We ran DFT-r2SCAN on the 13 O atoms (those within 4 Å of the defect) at an O vacancy holding one H (charge +1; as H on metal; the missing O was bonded to 1 In, 1 Ga and 2 Zn; nearest metals Ga at 1.8 Å, Zn at 2.0 Å, In at 2.1 Å, Zn at 2.7 Å and Zn at 3.0 Å) in amorphous mixed oxide of indium, gallium and zinc in the atomic proportions 5:1:6 (remark: not checked against measurements; a learned potential made the glass; without the cell's charged background, about 0.2 eV higher per unit of positive charge) and found that its mean initial-state O 1s binding-energy shift (relative to the same atoms without the defect) is 0.19 eV. When a vanadium substitutional in hcp Ru in P6_3/mmc, No. 194 is calculated with RPBE (remark: the same calculation in PBEsol missed its lab check), the lowest principal value of the elastic dipole (positive if it expands the crystal) is -0.9 eV, the middle principal value of the elastic dipole (positive if it expands the crystal) is -0.9 eV and the highest principal value of the elastic dipole (positive if it expands the crystal) is -0.2 eV. When the reaction Ru(tmm)(CO)3 → Ru(tmm)(CO)2* + CO* (Ru(tmm)(CO)3 = tricarbonyl(trimethylenemethane)ruthenium) at a full inhibitor layer of 1,3-dimethylimidazol-2-ylidene (bound by IMe → C5H7N2* + ½ H2; 3.4 per nm²) on clean Cu(111) surface (in-plane cell area 1.48 nm², pressure of the gas 10 Pa) is calculated with transition-state theory on rev-vdW-DF2//r2SCAN+rVV10 (remark: not checked against measurements; an unconfirmed saddle; with estimated vibrations), the log10 of the net rate per site in s⁻¹, ignoring competing reactions (150 °C) is -16.9, the log10 of the net rate per site in s⁻¹, ignoring competing reactions (250 °C) is -13.9 and the log10 of the net rate per site in s⁻¹, ignoring competing reactions (350 °C) is -13.2. We ran DFT-r2SCAN on self-trapped holes (a peroxide at charge +2) in amorphous In-Ga-Zn oxide (In:Ga:Zn = 1:4:1) (on atoms within a few Å of an O site at the top of the valence band, originally bonded to Ga at 1.84 Å, Zn at 2.04 Å, Ga at 2.18 Å, In at 2.27 Å, Fermi level at the conduction band minimum, against the perfect film) (remark: a learned potential made the glass; not checked against measurements, and a related check on crystals missed; one site in one model; includes a lasting rearrangement of the glass) and found that its formation energy (charge +2) is 3.20 eV. We ran transition-state theory on ωB97M-V//r2SCAN+rVV10 on the reaction Ru(tmm)(CO)3 → Ru(tmm)(CO)2* + CO (Ru(tmm)(CO)3 = tricarbonyl(trimethylenemethane)ruthenium) at a full inhibitor layer of pivalic acid (bound by tBuCOOH + OH* → C5H9O2* + H2O; 2.8 per nm²) on amorphous SiO2 with 4.1 OH per nm² (1.45 nm² cell, gas at 10 Pa) (remark: not checked against measurements; one patch of a glass that a learned potential made; the slab has a lower form; with estimated vibrations) and found that its log10 of the rate constant of the reaction from the adsorbed state in s⁻¹ (250 °C) is -9.7. When interstitial Rh in diamond cubic Si in Fd-3m (charge 0, spin 1/2, about C2v symmetry, nucleus: Si with 4 Si at 2.35 to 2.36 Å, 4.53 Å from the atom with the most spin, mean of 4 alike) is calculated with r2SCAN on HSE06 geometries (remark: sensitive to the k-mesh), the net spin on the atom (in its Voronoi cell) is 0.017 electrons. When the gas-phase dissociative ionization e⁻ + ZrCl(NMe2) → ZrCl + NMe2⁺ + 2 e⁻ is calculated with B2GP-PLYP-D3(BJ)//ωB97X-D3(BJ) (remark: not checked against measurements; a ground state's spin is unsure; the ion is taken intact, though it has a lower isomer), the thermochemical threshold energy at 0 K is 12.99 eV. We ran ωB97M-V//ωB97X-D3(BJ) on gaseous GaH3(thf) (name: trihydrido(tetrahydrofuran)gallium) (remark: the ion is at best metastable) and found that its Ga 4p share of the extra electron's orbital in the fragmented anion is 79 %, its Ga 4s share of the extra electron's orbital in the fragmented anion is 10 %, its H 1s share of the extra electron's orbital in the fragmented anion is 8 % and its root-mean-square radius of the extra electron's orbital in the fragmented anion is 2.1 Å. We ran ωB97M-V//r2SCAN+rVV10 on the reaction Hf(HCOO)2* + Cl* + HCOOH(g) → Hf(HCOO)3* + HCl(g) at a top Hf atom (originally bonded to 4 O and 3 Cl) on chlorinated monoclinic HfO2(-111) surface at a Cl coverage of 9.2 nm⁻² (surface unit cell of 1.31 nm²) (remark: not checked against measurements; includes the strain of a crowded layer; may include a rearrangement of the surface) and found that its reaction energy of the ligand's uptake is -0.30 eV. We ran PW6B95-D3(BJ)//ωB97X-D3(BJ) on the ligand redistribution MoOCl3(g) + BH3(g) → MoH(O)Cl2(g) + BH2Cl(g) (remark: not checked against measurements) and found that its reaction enthalpy at 298 K is -10.5 kJ/mol. We ran transition-state theory on rev-vdW-DF2//r2SCAN+rVV10 on the reaction [C4H11O3P]* + Ru(tmm)(CO)3 → [C4H11O3P]Ru(tmm)(CO)2* + CO (Ru(tmm)(CO)3 = tricarbonyl(trimethylenemethane)ruthenium) at a full inhibitor layer of butylphosphonic acid (bound by BuPO3H2 + OH* → PC4H10O3* + H2O; 3.4 per nm²) on a-TiO2 slab with 4.1 surface OH per nm² (in-plane cell area 1.46 nm², pressure of the gas 10 Pa) (remark: not checked against measurements; an unconfirmed saddle; one patch of a glass that a learned potential made; the separated products may be too high; with estimated vibrations) and found that its log10 of the net rate per site in s⁻¹, ignoring competing reactions (150 °C) is -14.6, its log10 of the net rate per site in s⁻¹, ignoring competing reactions (250 °C) is -12.0 and its log10 of the net rate per site in s⁻¹, ignoring competing reactions (350 °C) is -10.2. When Mn incorporated on the Cu sublattice in cuprite (Cu2O) (atoms exchanged with reservoirs of the pure elements) is calculated with DFT-HSE06 (remark: a hybrid suits this metal reservoir poorly; not checked against measurements), the formation energy with Fermi level in mid gap is -1.18 eV, the most stable charge with Fermi level in mid gap is 1 e, the formation energy with Fermi level at valence band top (charge +1) is -2.20 eV and the formation energy with Fermi level at valence band top (charge 0) is -0.84 eV. We ran r2SCAN+rVV10//rev-vdW-DF2 on the reaction RhCl(CO)2* + B* → Rh(CO)2* + BCl* on Rh(111) precovered with 23.8 B per nm² (1.01 nm² cell) (remark: the same calculation in rev-vdW-DF2 missed its lab check on clean surfaces' barriers; the surface itself rearranges; an adsorbed state may be short-lived; it may split as it lands; the layer has a lower arrangement that the search missed; the barrier may be too high, as the path starts above the reactants' lowest state; the layer rearranges into a lower form than its reference; the slab's lower magnetic state isn't used) and found that its activation barrier from the separately adsorbed reactants is 2.08 eV. We ran ωB97M-V//ωB97X-D3(BJ) on the gas-phase dissociative ionization e⁻ + ZnH(NEt2) → Zn(NEt2)⁺ + H + 2 e⁻ (remark: not checked against measurements) and found that its thermochemical threshold energy at 0 K is 10.65 eV. When polar orthorhombic (Pca21) ZrO2 with Gd on 6.25% of the cation sites and compensating vacancies on 1.56% of the O sites ((111) film at +1% biaxial strain, one quasi-random Zr30Gd2O63 cell, single domain, axis 1 the long one and 3 along the polarization as counted from fluorite) is calculated with DFT (LDA) (remark: not checked against measurements), the piezoelectric constant e33 is -0.64 C/m², the piezoelectric constant e31 is 0.36 C/m², the piezoelectric constant e32 is -1.45 C/m², the piezoelectric constant e15 is 0.11 C/m² and the piezoelectric constant e24 is 0.97 C/m². When polar orthorhombic (Pca21) HfO2 with Al on 6.25% of the cation sites, Y on 6.25% of the cation sites and compensating vacancies on 3.12% of the O sites (stress-free, one quasi-random Hf28Al2Y2O62 cell, single domain, axis 1 the long one and 3 along the polarization as counted from fluorite) is calculated with DFT-PBEsol (remark: not checked against measurements; the polar phase is strongly distorted), the piezoelectric constant d33,f of a clamped film (along c) is -13.05 pm/V.